Calculated properties

According to PBEsol+D3(BJ), a 2D slab of ordered Mg₀.₅Zn₀.₅Br₂ in C2/m, no. 12 (1L) (remark: doubtful: it includes the strain energy of another functional's geometry) has an E_f of -1.35 eV atom⁻¹.

According to PET-OMat-S (machine-learned potential), Ga₃In₃As₅Sb in Pm, no. 6 has an E_f of -0.23 eV atom⁻¹.

According to MACE-MPA-0 (machine-learned potential), ZnSiN₂ (zinc silicon nitride) in P3m1, no. 156 has an E_f of -0.54 eV atom⁻¹.

At the PET-OMat-S (machine-learned potential) level, ordered ZnSe₀.₇₅S₀.₂₅ in Pm-3m, no. 221 shows an E_f of -0.41 eV atom⁻¹.

According to PBEsol, ordered Mg₀.₇₅Zn₀.₂₅O in Pm-3m, no. 221 has an E_f of -2.51 eV atom⁻¹.

According to PBE+D3, Cd₃ZnS₃Se in Amm2, no. 38 has an E_f of -0.73 eV atom⁻¹.

At the r²SCAN level, AlGa₂Sb₃ in P3m1, no. 156 (remark: doubtful: it includes the strain energy of another functional's geometry) shows an E_f of -0.23 eV atom⁻¹.

At the r²SCAN level, YNi2 in Fd-3m shows an E_f of -0.39 eV atom⁻¹.

At the r²SCAN level, AlNbTa₂CN₃ in Pmm2, no. 25 shows an E_f of -0.96 eV atom⁻¹.

According to PBEsol+D3(BJ), rh-diindium trioxide (remark: doubtful: it includes the strain energy of another functional's geometry) has an E_f of -1.71 eV atom⁻¹. Experiment gives it a formation enthalpy of -925.92 kJ/mol (α, 298 K).

According to MACE-MPA-0 (machine-learned potential), PbMg₂O₄ in Fd-3m, no. 227 has an E_f of -2.09 eV atom⁻¹.

According to PBEsol, hexagonal gallium monophosphide has an E_f of -0.38 eV atom⁻¹. As measured, GaP (sphalerite, F-43m) has a formation enthalpy of -24.9 kcal/mol, or -0.54 eV/atom (298 K, from cell with black phosphorus, emf).

According to PET-OMat-S (machine-learned potential), NiPd3Ge2Si2 in Pm has an E_f of -0.42 eV atom⁻¹.

According to PBEsol, GaMgN in P4/nmm, no. 129 has an E_f of -0.56 eV atom⁻¹.

According to r2SCAN+rVV10, a 2D slab of NbSSe in R3m, no. 160 (1L) has an E_f of -1.02 eV atom⁻¹.

According to PBEsol, Be₂CaCS in P3m1, no. 156 (remark: doubtful: it includes the strain energy of another functional's geometry) has an E_f of -0.56 eV atom⁻¹.

According to PBE+D3(BJ), Al₄Sr in I4/mmm, no. 139 (remark: doubtful: it includes the strain energy of another functional's geometry) has an E_f of -0.20 eV atom⁻¹.

According to r²SCAN, zinc-blende Si₀.₅Ge₀.₅ (remark: doubtful: it includes the strain energy of another functional's geometry) has an E_f of 0.02 eV atom⁻¹.

According to PBEsol, ordered In₀.₄Al₀.₆As in C2, no. 5 has an E_f of -0.34 eV atom⁻¹.

According to MACE-MPA-0 (machine-learned potential), InAl₃N₂As₂ in P3m1, no. 156 has an E_f of -0.46 eV atom⁻¹.

According to MACE-MPA-0 (machine-learned potential), Al₃Lu in P6₃/mmc, no. 194 has an E_f of -0.40 eV atom⁻¹.

According to MACE-MPA-0 (machine-learned potential), In₃ScO₆ in R3, no. 146 has an E_f of -2.19 eV atom⁻¹.

At the r2SCAN+rVV10 level, MoW₂S₃Se₃ in Cm, no. 8 (remark: doubtful: it includes the strain energy of another functional's geometry) shows an E_f of -0.81 eV atom⁻¹.

According to rev-vdW-DF2, HfNbGe2O8 in P422 (remark: doubtful: it includes the strain energy of another functional's geometry) has an E_f of -2.43 eV atom⁻¹.

According to PET-MAD-S 1.6+D3(BJ) (machine-learned potential), B₆P (boron subphosphide) in R-3m, no. 166 has an E_f of -0.34 eV atom⁻¹. Experimentally, it has a formation enthalpy of -0.19204 eV/atom (298 K, from white phosphorus; uncertainty up to 25 kcal/mol; assumed Debye temperature used, vapour equilibrium).

At the MACE-MPA-0 (machine-learned potential) level, GaIn₃SbP₃ in Amm2, no. 38 shows an E_f of -0.22 eV atom⁻¹.

At the PBE+D4 level, As2SeS2 in Cm shows an E_f of -0.18 eV atom⁻¹.

According to PBEsol, Bi₃Ni₄AsP₄ in P1, no. 1 has an E_f of -0.18 eV atom⁻¹.

At the LDA level, WNbS₃Se in P3m1, no. 156 (remark: doubtful: it includes the strain energy of another functional's geometry) shows an E_f of -1.14 eV atom⁻¹.

According to PBE, Mg₄RbKAs₂S₂ in C222, no. 21 has an E_f of -0.80 eV atom⁻¹.

According to PBE, MoTiS₂Te₂ in P-6m2, no. 187 (remark: doubtful: it includes the strain energy of another functional's geometry) has an E_f of -0.61 eV atom⁻¹.

According to PBEsol, Ni₂TiBe in P4/mmm, no. 123 has an E_f of -0.42 eV atom⁻¹.